DFT results

compound  case  method  remark  total spin magnetization in charge state +1 [μB]  shortest bond length of the F atom, to Si, charge state +1 [angstrom]  IAO charge on the fluorine atom (q = +1) [e]
O vacancy with added F near the interface of nitrided SiO2 on the polar faces of 4H-SiC  0.9 Å from interface 1 on the nitrided amorphous SiO₂ side, Si face (0001) of 4H-SiC  HSE06 hybrid DFT  one site in one model  0.00  1.764  -0.45